With r2SCAN+D4, we obtain for Li4TiS4 (space group P63mc) a formation energy of -1.5 eV per atom.

Calculations on BiBAsO3(BO3) (space group R3) with DFT-HSE06 yield a formation energy of -1.8 eV per atom.

With DFT-r2SCAN, we obtain for hexagonal Hf2Mo3Re (space group P63/mmc, no. 194) a formation energy of -0.2 eV per atom.

Calculations on tetragonal CuO6Sr2Ta (space group I4/m, no. 87) with DFT-HSE06 yield a formation energy of -2.4 eV per atom.